First-principles data

Formula, Space group, Case, Theory, Remark, Result
Sr2SnO(PO4)2, #15, at T = 300 K, r2SCAN meta-GGA, -, median MFP of heat-carrying phonons 4.6 nm; median group velocity v_g of the heat carriers 2.3 km s⁻¹; median relaxation time of heat-carrying phonons 2.2 ps
Sr2In2O5, C2/m, -, r2SCAN meta-GGA, -, rate of change of the top mode's frequency with pressure 6.8 cm-1/GPa; Grüneisen parameter of the highest-frequency mode 1.47; lowest mode Grüneisen constant from 50 cm-1 upwards 0.14; bulk modulus 124 GPa
CsUO3Cl, #11, at T = 300 K, r2SCAN meta-GGA, -, frequency below which phonons contribute 50% of κ_L 50 1/cm; frequency below which phonons contribute 90% of κ_L 480 1/cm
AgCrTe2, R3m, -, r2SCAN+rVV10, -, rate of change of the top mode's frequency with pressure 5.4 cm-1/GPa; Grüneisen parameter of the highest-frequency mode 1.32; lowest mode Grüneisen constant from 50 cm-1 upwards 1.32; bulk modulus 58 GPa
CsY(SeO3)Cl2, #14, -, r2SCAN+rVV10, without LO-TO splitting, highest-frequency Γ mode without LO–TO splitting 866 1/cm
SrCaSn, Pnma, -, r2SCAN meta-GGA, -, max. phonon frequency 196 1/cm; maximum ω_LO(Γ) 192 1/cm; average phonon frequency ⟨ω⟩ 113 1/cm; Debye temperature from the first moment of the phonon density of states 216 K; widest phononic band gap 23 1/cm; zero-point energy (ZPE) 20.9 meV per atom
Pr3UO6Cl3, #176, at T = 600 K, r2SCAN meta-GGA, -, median MFP of heat-carrying phonons 6.8 nm; median group velocity v_g of the heat carriers 2.3 km s⁻¹; median relaxation time of heat-carrying phonons 2.7 ps
tetragonal SrMoO4, -, -, r2SCAN meta-GGA, -, phonon contribution to the Helmholtz free energy (T = 50 K) 67 meV per atom; phonon contribution to the Helmholtz free energy (T = 100 K) 64 meV per atom; phonon contribution to the Helmholtz free energy (T = 200 K) 53 meV per atom; phonon contribution to the Helmholtz free energy (T = 298 K) 33 meV per atom; phonon contribution to the Helmholtz free energy (T = 600 K) -62 meV per atom; phonon contribution to the Helmholtz free energy (T = 1000 K) -243 meV per atom
EuPS3, #14, -, r2SCAN meta-GGA, -, "single-axis rms displacement u_rms (Eu, 0 K) 0.041 angstrom; single-axis rms displacement u_rms (P, 0 K) 0.047 angstrom; single-axis rms displacement u_rms (S, 0 K) 0.056 angstrom"
B2 FeCo, -, -, r2SCAN meta-GGA, without LO-TO splitting, highest-frequency Γ mode without LO–TO splitting 279 1/cm
ordered Mg0.5Zn0.5Se0.5S0.5, #156, -, r2SCAN meta-GGA, -, distance between the nearest zinc and sulfur atoms 2.34 angstrom; distance between the nearest magnesium and sulfur atoms 2.44 angstrom; distance between the nearest zinc and selenium atoms 2.46 angstrom
BiTi8O7, #65, -, r2SCAN meta-GGA, -, formation enthalpy -2.5 eV atom⁻¹